Simulation summary

RPBE//rev-vdW-DF2 predicts that the reaction CO2* → CO* + O* on Ir(211) precovered with 7.3 CO per nm² (1.09 nm² cell) (remark: the layer rearranges into a higher form than its reference, and a lower one may exist; the layer has a lower arrangement that the search missed; the barrier may be too high, as the path starts above the reactants' lowest state; counts from the reactant's rearranged layer) has an activation energy of the reverse reaction from the separately adsorbed products of 1.64 eV.
RPBE//rev-vdW-DF2 gives the reaction N2O* → NO* + N* on Mo(110) precovered with 1.7 C6H6 per nm² (1.75 nm² cell) (remark: the barrier may be too high, as the path starts above the reactants' lowest state; the layer rearranges into a higher form than its reference, and a lower one may exist; a lower path, on which other bonds change too, may exist) an activation energy of the reverse reaction from the separately adsorbed products of 2.68 eV and a transition-state energy referenced to the vapour-phase reactant of -1.15 eV.
r²SCAN+rVV10//rev-vdW-DF2 gives HCHO(ads) → CH2(ads) + O(ads) on Ru(0001) at a C2H5 precoverage of 5.9 nm⁻² (surface cell area 1.02 nm²) (remark: the same calculation in rev-vdW-DF2 missed its lab check on clean surfaces' barriers; the layer rearranges into a higher form than its reference, and a lower one may exist) an activation energy of the reverse reaction from the separately adsorbed products of 2.22 eV.